| Crystal | Space group | System | Method | Electronic density of states near the Fermi level (within about 0.2 eV) [states/eV per atom] |
|---|---|---|---|---|
| Hf2 N2 Te1 | P-3m1, no. 164 | - | WC | 0.120 |
| Sn2Pb3Si3 (tin lead silicide) | Pm, no. 6 | at a pressure of 3 GPa | DFT-PBE | 0.377 |